Computed values

At the r2SCAN meta-GGA level, Co₁₀SiGe in Imm2 shows a Ge–neighbour distance averaged over the 12 closest atoms of 2.502 angstrom.